Calculated properties

Task: estimate the HSE06-D3//r²SCAN+rVV10 result for atomic S adsorbed on Si(100)-(2×1), with one H on each dimer atom (coverage 0.85 per nm²) (remark: not checked against measurements; a bond of the surface opens).
Answer: adsorption energy (negative if bound) -4.51 eV

Task: estimate the rev-vdW-DF2 result for SiCl3CH3 adsorbed on Si-terminated t-WSi2(112) (remark: this method missed its lab check).
Answer: adsorption energy E_ads (negative = bound) -0.44 eV and energy of formation from CH4(g), SiH4(g), HCl(g) and H2(g) -2.82 eV

Task: estimate the r²SCAN+rVV10 result for WCl5(ads) on TiN(111) with oxygen termination (1 ML, next nitrogen sites) and an H:O ratio of 1:3 in the terminating layer, H being bound to O (coverage 1.08 per nm², intact) (remark: not checked against measurements; an idealized termination).
Answer: adsorption energy (negative if bound) -1.36 eV

Q: What does rev-vdW-DF2 give for MoO2/MoSi2(110) (tetragonal phase, Mo/Si-terminated) (remark: this method missed its lab check)?
A: The adsorption energy E_ads (negative = bound) is -5.49 eV and the formation energy relative to Mo(s), H2O(g) and H2(g) is -1.22 eV.

Task: estimate the rev-vdW-DF2 result for Al(CH3CH(CH2)CH3)2F adsorbed on Al/Rh-terminated RhAl(110) (remark: this method missed its lab check).
Answer: adsorption energy E_ads (negative = bound) -2.11 eV and E_f (vs. Al(s), CH4(g), HF(g), H2(g)) 1.69 eV

Q: What does rev-vdW-DF2 give for cyclo[CH2CH2CH2CH2CH2CH2CHCH]* on Rh(211) (remark: this method missed its lab check)?
A: The adsorption energy E_ads (negative = bound) is -2.08 eV and the formation energy ΔE_f with respect to gaseous CH4 and H2 is 4.78 eV.

Q: What does ωB97M-V//r²SCAN+rVV10 give for GeH4/fluorinated m-ZrO2(-111) (18.0 F nm⁻²) (coverage 0.75 per nm², intact) (remark: not checked against measurements; the surface is metastable, as it has a lower form)?
A: The adsorption energy (negative if bound) is -0.34 eV.

Q: What does HSE06-D3//r²SCAN+rVV10 give for SF6 adsorbed on fluorinated rutile TiO2(110), with 5.2 terminal F and 5.2 bridging F per nm² (coverage 0.87 per nm², intact) (remark: not checked against measurements; depends on the slab's thickness; the surface is metastable, as it has a lower form)?
A: The adsorption energy (negative if bound) is -0.26 eV.

Task: estimate the ωB97M-V//r²SCAN+rVV10 result for adsorbed CF4 on a dried amorphous SiO2 surface having strained, exposed Si atoms and 1.4 free OH groups per nm² (coverage 0.69 per nm², intact) (remark: the same calculation in r2SCAN+rVV10 missed its lab check; one small patch, and a learned potential made the glass; the surface is metastable, as it has a lower form).
Answer: adsorption energy (negative if bound) -0.32 eV

Q: What does r²SCAN+rVV10 give for atomic H adsorbed on GaAs(100)-(2×2), ending in As-S pairs (coverage 0.78 per nm²) (remark: not checked against measurements; a bond of the surface opens)?
A: The adsorption energy (negative if bound) is -1.97 eV and the E_ads (vs. ½ H2) is 0.37 eV.

Task: estimate the rev-vdW-DF2 result for CH2F2 on clean W(110) (coverage 0.88 per nm², intact) (remark: the same calculation in r2SCAN+rVV10 missed its lab check).
Answer: adsorption energy (negative if bound) -0.22 eV

Task: estimate the rev-vdW-DF2//r²SCAN+rVV10 result for HCl adsorbed on AlN(0001), with NH2 on three in four of the top Al atoms and NH3 on the rest (coverage 1.00 per nm², intact) (remark: not checked against measurements; the slab has an unscreened polarization field; at best metastable, as a reacted form is lower in r2SCAN+rVV10).
Answer: adsorption energy (negative if bound) -0.14 eV